DFT results

ZnIn2Se4 in I-4 (temperature: 300, bands: hse06, carriers: holes, doping: 19) was studied in strained cells' levels (r²SCAN, without spin-orbit coupling), where its hole deformation potential equals 1.7 eV.
Within strained cells' levels (r²SCAN, without spin-orbit coupling), BaPb3Ti4O12 in I4mm (temperature: 300, bands: hse06, carriers: holes, doping: 19) is found to have a hole deformation potential of 1.9 eV.
KSbS2 in C2/c (temperature: 300, bands: hse06, carriers: holes, doping: 19) was studied in strained cells' levels (r²SCAN, without spin-orbit coupling), where its hole deformation potential equals 0.4 eV.
Within r²SCAN, Sc₂O₂S in P3̄m1, no. 164 (temperature: 300, carriers: holes, doping: 19) is found to have a hole deformation potential of 4.6 eV, an AMSET input high-frequency relative permittivity of 5.8, a zero-frequency dielectric constant ε(0) given to AMSET of 17.9, an effective phonon energy for polar optical scattering of 65 meV and a longitudinal elastic constant cl (input to AMSET) of 256 GPa.
Within strained cells' levels (r²SCAN, without spin-orbit coupling), BaAlGeH in P3m1 (temperature: 300, bands: hse06, carriers: holes, doping: 19) is found to have a hole deformation potential of 2.6 eV.
Within strained cells' levels (r²SCAN, without spin-orbit coupling), MgSb₂I₂ in R3̄m, no. 166 (temperature: 300, bands: hse06, carriers: holes, doping: 19) is found to have a hole deformation potential of 3.4 eV.
Lu2O2S in P-3m1 (temperature: 300, carriers: holes, doping: 19) was studied in r²SCAN, where its hole deformation potential equals 3.7 eV, its AMSET input high-frequency relative permittivity equals 4.9, its zero-frequency dielectric constant ε(0) given to AMSET equals 13.6, its effective phonon energy for polar optical scattering equals 54 meV and its longitudinal elastic constant cl (input to AMSET) equals 235 GPa.
defect chalcopyrite Ga₂ZnSe₄ (temperature: 300, bands: hse06, carriers: holes, doping: 19) was studied in strained cells' levels (r²SCAN, without spin-orbit coupling), where its hole deformation potential equals 1.7 eV.
BiNaCs₂Br₆ in I4/m, no. 87 (temperature: 300, bands: hse06, carriers: holes, doping: 19) was studied in strained cells' levels (r²SCAN, without spin-orbit coupling), where its hole deformation potential equals 0.7 eV.
Be₄ZnS₅ in C2, no. 5 was studied in strained cells' levels (r²SCAN, without spin-orbit coupling), where its hole deformation potential equals 1.6 eV.
Within r²SCAN, MgKH₃ in Pm3̄m, no. 221 (temperature: 300, carriers: holes, doping: 19) is found to have a hole deformation potential of 0.3 eV, an AMSET input high-frequency relative permittivity of 3.3, a zero-frequency dielectric constant ε(0) given to AMSET of 8.5, an effective phonon energy for polar optical scattering of 116 meV and a longitudinal elastic constant cl (input to AMSET) of 84 GPa.
Within strained cells' levels (r²SCAN, without spin-orbit coupling), GeSb₂I₂ in R3̄m, no. 166 (temperature: 300, bands: hse06, carriers: holes, doping: 19) is found to have a hole deformation potential of 2.1 eV.
Within strained cells' levels (r²SCAN, without spin-orbit coupling), GaPN2 in Cc is found to have a hole deformation potential of 2.0 eV.
ScBiBr₆ in R3, no. 146 (temperature: 300, bands: hse06, carriers: holes, doping: 19) was studied in strained cells' levels (r²SCAN, without spin-orbit coupling), where its hole deformation potential equals 1.2 eV.
NbKS₂ in P6₃/mmc, no. 194 (temperature: 300, bands: hse06, carriers: holes, doping: 19) was studied in strained cells' levels (r²SCAN, without spin-orbit coupling), where its hole deformation potential equals 2.5 eV.
Within strained cells' levels (r²SCAN, without spin-orbit coupling), Al2GeI2 in I-4m2 (temperature: 300, bands: hse06, carriers: holes, doping: 19) is found to have a hole deformation potential of 3.4 eV.